- rubidium peroxide (No. 71): G0W0@r2SCAN, before the exciton computed band gap by G0W0, before the exciton 4.55 eV
- CaRbAs (No. 129): G0W0@r2SCAN, before the exciton computed band gap by G0W0, before the exciton 2.50 eV
- ScNaCs2H6 (No. 225): G0W0@r2SCAN, before the exciton computed band gap by G0W0, before the exciton 5.80 eV
- Rb4SnCl6 (R-3c): G0W0@r2SCAN, before the exciton computed band gap by G0W0, before the exciton 6.11 eV